First-principles data

Q: What does r2SCAN give for an ordered alloy with Sc on 1 of 6 Al sites in AlN (P63mc) (wurtzite structure, neutral Al5ScN6 cell of symmetry P31m, in tension along [0001], other stresses relaxed)?
A: The bond distance r_Al–N (bond with the largest elongation, ε_tensile = 12.5%) is 2.099 Å, the bond distance r_Al–N (bond with the largest elongation, ε_tensile = 15%) is 2.191 Å, the bond distance r_Al–N (bond with the largest elongation, ε_tensile = 16%) is 2.253 Å and the bond distance r_Al–N (bond with the largest elongation, ε_tensile = 17.5%) is 2.363 Å.